According to r²SCAN, Co1 Ni5 Pd2 (C2/m) has a DOS near E_F (about ±0.4 eV) of 1.092 states/eV per atom, a near-E_F spin polarization of -70.96 % and a largest on-site spin moment of 2.062 μB. At the optB88-vdW level, Sn2Te3 (R-3m) shows a DOS near E_F (about ±0.4 eV) of 0.499 states/eV per atom. At the r²SCAN level, Ag1 Bi1 Mg1 (P4/nmm) shows a unit cell dimension a of 4.525 Å, a cell length c of 6.920 Å, a density of 7.996 g/cc, a mean nearest-neighbour distance of 2.974 Å and an average distance from Bi to its 9 nearest neighbors of 3.102 Å. According to LDA, a Ge-for-Al substitution (next to 4 Al, 2 Ir and 6 Pt) in Al3 Ir1 Pt2 (Fmmm) (on 1 of 12 sublattice sites) (remark: doubtful: it includes the strain energy of another functional's geometry) has a ΔE_sub of 1.98 eV. According to r²SCAN, the (001) surface of Ti2W2C3 (C2/m) (5.1 Å film) has a DOS near E_F (about ±0.2 eV) of 0.606 states/eV per atom. At the PBEsol level, a neutral Sb monovacancy (site 2 of 2) in ordered AlP0.4Sb0.6 (Imm2) (simulation box of 30 atoms) (remark: doubtful) shows a cell spin magnetic moment of 0.333 μB and a largest on-site spin moment of 0.034 μB. At the r²SCAN level, Fe4SiGe3 (Im-3m) shows a density of 8.624 g/cc, a mean nearest-neighbour distance of 2.448 Å, a unit cell dimension a of 5.654 Å, an average distance from Si to its 8 nearest neighbors of 2.448 Å and an average distance from Ge to its 8 nearest neighbors of 2.448 Å. At the HSE06 level, ordered HgS0.6Se0.4 (C2) shows a calculated bandgap energy of 0.18 eV.